Calculated properties

Ti3Hf3N8 in Imm2 / r²SCAN / orientationally averaged effective hole mass (harmonic average) 0.700 m_0
tetragonal BaCaTi₂O₆ in P4/mmm / r2SCAN+D3(BJ)-ATM (remark: doubtful) / orientationally averaged effective hole mass (harmonic average) 1.214 m_0
orthorhombic Cd₂SeSO₈ in Amm2, (001) biaxial strain, ε = -0.8% / GLLB-SC / orientationally averaged effective hole mass (harmonic average) 1.944 m_0
ZnHgBr₄, 2D sheet, biaxial strain ε_∥ = +3.6% / LDA / orientationally averaged effective hole mass (harmonic average) 0.931 m_0
tetragonal CdZrO₂Br₂ in P4mm, under 4 GPa pressure / LDA / orientationally averaged effective hole mass (harmonic average) 1.547 m_0
Lu2CaS4 in Fd-3m / GGA-PBE (remark: doubtful) / orientationally averaged effective hole mass (harmonic average) 0.830 m_0
rhombohedral Li₂TaNbO₆ in R-3, (0001) biaxial strain, ε = +1% / mBJ / orientationally averaged effective hole mass (harmonic average) 2.432 m_0
tetragonal Sc₂AgCuCl₈ in P-4, (110) biaxial strain, ε = +1.5% / GGA-PBE (remark: doubtful) / orientationally averaged effective hole mass (harmonic average) 6.088 m_0
orthorhombic AgAlSeS in I2₁2₁2₁ / LDA (remark: doubtful) / orientationally averaged effective hole mass (harmonic average) 0.511 m_0
MgZnO2 in P-4m2 / GGA-PBEsol / orientationally averaged effective hole mass (harmonic average) 0.799 m_0
tetragonal ScLuAl₂O₆ in I-42m / r²SCAN / orientationally averaged effective hole mass (harmonic average) 1.189 m_0
orthorhombic WMo₃Te₈ in Pmm2, (010)-plane biaxial strain: +1.6%, cell clamped out of plane / LDA / orientationally averaged effective hole mass (harmonic average) 1.268 m_0
pyrite-type ruthenium disulphide in Pa-3, under 3 GPa pressure / GGA-PBEsol / orientationally averaged effective hole mass (harmonic average) 0.887 m_0
monoclinic SnSiO₄ in P2₁/c, (001) biaxial strain, ε = -2.4% / GGA-PBEsol / orientationally averaged effective hole mass (harmonic average) 1.375 m_0 / E(ε) − E(0) 16.00 meV atom⁻¹ / direction-averaged in-plane stress σ_ip (positive for tension) -10.88 GPa
orthorhombic In₂VPO₈ in Amm2, (001) biaxial strain, ε = +2.4% / r²SCAN / orientationally averaged effective hole mass (harmonic average) 1.635 m_0 / E(ε) − E(0) 8.894 meV atom⁻¹ / direction-averaged in-plane stress σ_ip (positive for tension) 4.771 GPa
GeSi2O6 in C2 / GGA-PBE (remark: doubtful) / orientationally averaged effective hole mass (harmonic average) 3.261 m_0
orthorhombic SbTaN₂O in Fmmm / GGA-PBE / orientationally averaged effective hole mass (harmonic average) 0.157 m_0
Ba2ZrTiO6 in Amm2, +3% biaxial strain in the (001) plane / GGA-PBEsol (remark: doubtful) / orientationally averaged effective hole mass (harmonic average) 1.300 m_0 / E(ε) − E(0) 22.52 meV atom⁻¹
rhombohedral MnSe (manganese(II) selenide) in R-3m, (11-20) biaxial strain, ε = +1% / GGA-PBEsol (remark: doubtful: the gap is so narrow that the bands may be inverted) / orientationally averaged effective hole mass (harmonic average) 0.185 m_0
NaLaTi2O6 in P4/mmm / optB88-vdW (remark: doubtful) / orientationally averaged effective hole mass (harmonic average) 1.411 m_0
alpha-quartz SiO2 in P3121 / vdW-DF-cx (remark: doubtful) / orientationally averaged effective hole mass (harmonic average) 3.443 m_0
trigonal Mn₂BiI in P3m1 / GGA-PBE / orientationally averaged effective hole mass (harmonic average) 0.381 m_0 / largest single-site spin moment (m_max) 3.907 μ_B
cubic Y₃TlZnP₄ in P-43m / GGA-PBE / orientationally averaged effective hole mass (harmonic average) 0.816 m_0
orthorhombic MgZn₃O₄ in Pmm2, +1.6% strain along the [100] axis, no transverse cell relaxation / r²SCAN (remark: doubtful) / orientationally averaged effective hole mass (harmonic average) 0.702 m_0
rhombohedral Al₈C₄S₃O in R3m, (0001) biaxial strain, ε = +1.5% / GGA-PBEsol (remark: doubtful) / orientationally averaged effective hole mass (harmonic average) 0.452 m_0
tetragonal MgLaScO₄ in I4mm, in the MgLaLuO₄ lattice / SCAN (remark: doubtful) / orientationally averaged effective hole mass (harmonic average) 2.122 m_0
tetragonal WMoO₆ in P4cc, (110) biaxial strain, ε = -2% / GGA-PBEsol (remark: doubtful) / orientationally averaged effective hole mass (harmonic average) 1.791 m_0
monoclinic In₄AlGaSe₃S₃ in Cm, (001) biaxial strain, ε = +2% / LDA / orientationally averaged effective hole mass (harmonic average) 0.344 m_0
MgPbZr2O6 in Pmm2 / GGA-PBEsol / orientationally averaged effective hole mass (harmonic average) 1.642 m_0
Cs3CdBr5 in I4/mcm / r²SCAN (remark: doubtful) / orientationally averaged effective hole mass (harmonic average) 4.044 m_0
trigonal YAl₂N₃ in P-3m1 / GGA-PBE / orientationally averaged effective hole mass (harmonic average) 0.425 m_0
rhombohedral Ga₅AlN₆ in R3, (0001) biaxial strain, ε = -2.4% / GGA-PBEsol / orientationally averaged effective hole mass (harmonic average) 0.523 m_0 / E(ε) − E(0) 18.66 meV atom⁻¹ / direction-averaged in-plane stress σ_ip (positive for tension) -11.36 GPa